Computed values

Task: estimate the DFT-r2SCAN result for CdBeO2 (P-421m).
Answer: formation energy per atom -2.03 eV per atom

Task: estimate the DFT-r2SCAN result for SrZnAl2S5 (Pna21).
Answer: formation energy per atom -1.46 eV per atom

Task: estimate the r2SCAN+rVV10 result for Ga2TiS5 (C2/m).
Answer: formation energy per atom -1.02 eV per atom

Q: What does DFT-r2SCAN give for NbCrPt5 (Pm)?
A: The formation energy per atom is -0.53 eV per atom.

Task: estimate the DFT-r2SCAN result for Li3ScNi2 (Pm).
Answer: formation energy per atom -0.14 eV per atom

Q: What does r2SCAN+rVV10 give for SbI2Cl (P-1)?
A: The formation energy per atom is -0.57 eV per atom.

Q: What does DFT-r2SCAN give for BaLa3Y2ScHfO12 (P1)?
A: The formation energy per atom is -3.73 eV per atom.

Task: estimate the DFT-r2SCAN result for K2Cu4NiCoS5 (I-4m2).
Answer: formation energy per atom -0.61 eV per atom

Task: estimate the DFT-r2SCAN result for NbVO5 (Pnma).
Answer: formation energy per atom -2.69 eV per atom

Task: estimate the DFT-r2SCAN result for AlTiTaO6 (P321).
Answer: formation energy per atom -3.23 eV per atom

Task: estimate the DFT-r2SCAN result for Mn6Zn2CN (P4/mmm).
Answer: formation energy per atom -0.25 eV per atom

Task: estimate the DFT-r2SCAN result for TaW2Ge (C2/m).
Answer: formation energy per atom -0.12 eV per atom

Task: estimate the DFT-r2SCAN result for SrCoPd (P-3m1).
Answer: formation energy per atom -0.06 eV per atom

Task: estimate the DFT-r2SCAN result for PuCuHg (P4/mmm).
Answer: formation energy per atom -0.07 eV per atom

Q: What does r2SCAN+rVV10 give for Sn2VO3(BO3) (P21/c)?
A: The formation energy per atom is -2.15 eV per atom.

Q: What does DFT-r2SCAN give for LiBa3Sc2InAs2O5 (I-4m2)?
A: The formation energy per atom is -2.60 eV per atom.

Task: estimate the DFT-r2SCAN result for SrSc2SiO6 (P21/c).
Answer: formation energy per atom -3.52 eV per atom

Task: estimate the r2SCAN+D4 result for LiGa4GeSb3 (P-42m).
Answer: formation energy per atom -0.22 eV per atom

Task: estimate the rev-vdW-DF2 result for PdSiS3 (Pbam).
Answer: formation energy per atom -0.55 eV per atom

Task: estimate the DFT-r2SCAN result for GeV4S8 (F-43m).
Answer: formation energy per atom -1.04 eV per atom

Task: estimate the DFT-r2SCAN result for Mn3Fe3BAs2 (P-62m).
Answer: formation energy per atom -0.26 eV per atom

Q: What does r2SCAN+rVV10 give for CaAlC2 (P-1)?
A: The formation energy per atom is -0.17 eV per atom.

Task: estimate the DFT-r2SCAN result for FeHgSn2 (P1).
Answer: formation energy per atom 0.05 eV per atom

Task: estimate the r2SCAN+rVV10 result for V2SiSe5 (R-3m).
Answer: formation energy per atom -0.68 eV per atom